DFT results

Crystal	Space group	Case	Method	Remark	Result
diffusion of the interstitial O along the coincidence interface of Al3Sc(111) with Ru(0001)	-	matched at 3:13 surface cells, rotated by 16.1°, Ru strained by 2.7% and 2.7%	r2SCAN	this method missed its lab check; an idealized interface	energy barrier to migration along [10-1] 0.57 eV; energy barrier to migration along [-12-1] 0.57 eV; migration barrier along the easiest direction, referenced to bulk -0.02 eV; migration barrier in the easiest direction minus the bulk's, plus the segregation energy -0.59 eV
bixbyite Y2O3	-	vacancy-assisted diffusion of substitutional carbon on oxygen sites, path: the lowest for long-range travel, charge -2	PBEsol	not checked against measurements	migration energy 2.13 eV
NbSi2	P6_222	vacancy-mediated lithium diffusion, on the Si sublattice, in a pair with one Si vacancy	PBEsol on r2SCAN geometries	not checked against measurements; activation energies built on it missed their lab check	activation energy for migration in the [001] direction 0.80 eV; upper bound on the 3D migration barrier 1.34 eV; highest transition-state energy among the impurity hops, referenced to the ground-state impurity–vacancy complex 0.17 eV
diffusion of the pair of substitutional S and a vacancy on Sc sites along the Σ5 (310)[001] symmetric tilt grain boundary in L12 Al3Sc	-	-	r2SCAN	not checked against measurements; a lower path may exist	energy barrier to migration along [001] 2.31 eV
Ti2CN	I4_1/amd	diffusion of interstitial zinc, ordered alloy	PBEsol on r2SCAN geometries	not checked against measurements	activation energy for migration in the [100] direction 1.48 eV; E_m (3D) 1.72 eV; formation energy of the highest transition state for Zn migration, referenced to bulk Zn 9.46 eV
NbB2	P6/mmm	vacancy-mediated osmium diffusion, on the Nb sublattice, in a pair with one Nb vacancy	r2SCAN	not checked against measurements; the ideal crystal is unstable in this method; activation energies built on it missed their lab check	barrier to migration parallel to the (001) plane 4.54 eV; upper bound on the 3D migration barrier 7.36 eV; highest transition-state energy among the impurity hops, referenced to the ground-state impurity–vacancy complex 2.79 eV
diffusion of the pair of substitutional As and a vacancy on Si sites in bulk fluorite CoSi2	-	-	PBEsol	not checked against measurements	E_m 1.76 eV
diffusion of the pair of substitutional P and a vacancy on Ni sites in bulk NiAl	-	-	RPBE	the same calculation in r2SCAN missed its lab check; a path might leave an antisite behind	E_m 1.81 eV
diffusion of the interstitial N along the (131) twin boundary in C54 TiSi2	-	with a the shortest axis and c the longest	RPBE	not checked against measurements	energy barrier to migration along [10-1] 1.56 eV; migration barrier in the plane, perpendicular to [10-1] 1.83 eV; migration barrier along the easiest direction, referenced to bulk 0.74 eV; migration barrier in the easiest direction minus the bulk's, plus the segregation energy -0.23 eV
diffusion of the pair of substitutional Al and a vacancy on Ta sites along the Σ7 (21-30) twin boundary in WC-type TaN	-	-	RPBE	not checked against measurements	energy barrier to migration along [0001] 3.39 eV; energy barrier to migration along [4-510] 5.52 eV
diffusion of the interstitial H along the Σ5 (001) twist grain boundary in diamond-cubic Si	-	net charge +1 e	DD-PBE0	not checked against measurements; no finite-size charge correction	energy barrier to migration along [310] 1.15 eV; energy barrier to migration along [-130] 0.92 eV; migration barrier along the easiest direction, referenced to bulk 0.46 eV
MoN	Pnma	diffusion of interstitial vanadium, axes b < c < a	RPBE on r2SCAN geometries	not checked against measurements; the perfect host can distort, which makes this less sure	activation energy for migration in the [010] direction 2.72 eV; barrier to migration parallel to the (001) plane 2.93 eV; E_m (3D) 2.98 eV; formation energy of the highest transition state for V migration, referenced to bulk V 7.32 eV